Calculated properties

compound  symmetry  system  theory  remark  result
SrInO6I  P312  on the lattice of RaInO6I  B3LYP  -  lowest optical-branch frequency at the BZ center (negative for an imaginary mode) 62.45 cm-1
KLaS₂  #166  [11̄00] axis strained uniaxially by +3%  PET-OMat-S (machine-learned potential)  -  lowest optical-branch frequency at the BZ center (negative for an imaginary mode) 83.09 cm-1
SrLu₂S₂H₄  #139  -  PBEsol  -  lowest optical-branch frequency at the BZ center (negative for an imaginary mode) 70.95 cm-1
Li₂PbGeS₄  #121  -  PBEsol  -  lowest optical-branch frequency at the BZ center (negative for an imaginary mode) 40.76 cm-1; average high-frequency dielectric constant 7.888; static refractive index n(0) averaged over directions 2.808; birefringence n_∥ − n_⊥ relative to the optic axis 0.041
SrAlGa₄  #191  -  HSE06  -  lowest optical-branch frequency at the BZ center (negative for an imaginary mode) 61.07 cm-1
ordered Sc₀.₆₂₅Ga₀.₃₇₅N  #71  -  PET-OMAD-S (machine-learned potential)  -  lowest optical-branch frequency at the BZ center (negative for an imaginary mode) 94.79 cm-1
Ni₃Al  #225  -  HSE06  -  lowest optical-branch frequency at the BZ center (negative for an imaginary mode) 195.7 cm-1
NbRh₃Ga₂  #123  -  HSE03  -  lowest optical-branch frequency at the BZ center (negative for an imaginary mode) 96.63 cm-1
Nb₂VB₄  #71  -  PET-OMAD-S (machine-learned potential)  -  lowest optical-branch frequency at the BZ center (negative for an imaginary mode) 180.7 cm-1
HfV₂S₆  #162  -  HSE06+D3(BJ)  doubtful: the run may have ended in a false, metastable or unconverged electronic or spin state  lowest optical-branch frequency at the BZ center (negative for an imaginary mode) -682.0 cm-1
ordered Al₀.₂₅Ga₀.₇₅N  #25  -  r2SCAN  -  lowest optical-branch frequency at the BZ center (negative for an imaginary mode) 152.8 cm-1; average high-frequency dielectric constant 5.121; static refractive index n(0) averaged over directions 2.263
MnFe₂Si  #225  under biaxial strain of -0.8% in the (110) plane  PBEsol  -  lowest optical-branch frequency at the BZ center (negative for an imaginary mode) 252.4 cm-1
IrCuGa₄  #97  -  PET-OMat-S (machine-learned potential)  -  lowest optical-branch frequency at the BZ center (negative for an imaginary mode) 84.85 cm-1
Li2CaOTe  P4/mmm  -  SevenNet-l3i5 (machine-learned potential)  -  lowest optical-branch frequency at the BZ center (negative for an imaginary mode) 76.69 cm-1
TaNi₂Cu  #139  -  MACE-MPA-0 (machine-learned potential)  -  lowest optical-branch frequency at the BZ center (negative for an imaginary mode) 136.6 cm-1
ordered Cd₀.₆Mg₀.₄Se₀.₂Te₀.₈  #119  under an applied pressure of 4 GPa  PBEsol  -  lowest optical-branch frequency at the BZ center (negative for an imaginary mode) 19.57 cm-1
Sr₂PdCu  #160  -  PET-MAD-S 1.6 (machine-learned potential)  -  lowest optical-branch frequency at the BZ center (negative for an imaginary mode) 78.78 cm-1
ordered CdS₀.₂₅Se₀.₇₅  #160  under biaxial strain of -1% in the (0001) plane  r2SCAN  -  lowest optical-branch frequency at the BZ center (negative for an imaginary mode) 27.08 cm-1
Ba₂V₂Se₂OF₂  #139  -  HSE06  not the ground state  lowest optical-branch frequency at the BZ center (negative for an imaginary mode) 67.20 cm-1
CoAuP  #129  -  PBEsol  -  lowest optical-branch frequency at the BZ center (negative for an imaginary mode) 40.72 cm-1
MoFeCoSi  #216  -  r2SCAN  -  lowest optical-branch frequency at the BZ center (negative for an imaginary mode) 223.4 cm-1
InAl5PAs5  Pmm2  -  PBEsol  -  lowest optical-branch frequency at the BZ center (negative for an imaginary mode) 49.40 cm-1; average lattice thermal conductivity at 300 K 24.74 W m-1 K-1; average lattice thermal conductivity of the isotopically pure crystal at 300 K 24.76 W m-1 K-1
YCuSnSe₂S  #9  under biaxial strain of +2.4% in the (100) plane  r2SCAN  -  lowest optical-branch frequency at the BZ center (negative for an imaginary mode) 47.39 cm-1; average high-frequency dielectric constant 8.498; static refractive index n(0) averaged over directions 2.915
ordered In₀.₇₅Al₀.₂₅Sb  #215  -  r2SCAN  -  lowest optical-branch frequency at the BZ center (negative for an imaginary mode) 41.41 cm-1; average lattice thermal conductivity at 300 K 13.55 W m-1 K-1; average lattice thermal conductivity of the isotopically pure crystal at 300 K 13.63 W m-1 K-1